DFT results

[r²SCAN] Be-doped GaAs (F-43m, 6.25% of Ga sites substituted, 1.4×10²¹ cm⁻³), neutral dopants in a periodic supercell, undoped r2SCAN lattice parameters, without SOC (remark: not checked against measurements): number of free holes contributed by each dopant atom = 1
[r²SCAN] GaAs (F-43m) with Cd on 6.25% of the Ga sites (1.4×10²¹ cm⁻³), periodic array of neutral dopants, at the undoped r2SCAN lattice, no spin-orbit coupling (remark: not checked against measurements): number of free holes contributed by each dopant atom = 1
[LAK on r2SCAN geometries] heavily doped Si (Fd-3m) with Al substituting for 1.56% of the host atoms (7.7×10²⁰ cm⁻³), neutral dopants in a periodic supercell, undoped r2SCAN lattice parameters, without SOC (remark: not checked against measurements): number of free holes contributed by each dopant atom = 1
[HSE06 on r2SCAN geometries] F-43m InP containing 6.1×10²⁰ cm⁻³ of Si_P defects (3.12% of P sites), non-SOC calculation, ordered array of charge-neutral dopants, undoped r2SCAN+rVV10 cell parameters (remark: not checked against measurements): number of free holes contributed by each dopant atom = 1, computed host bandgap before doping = 1.393 eV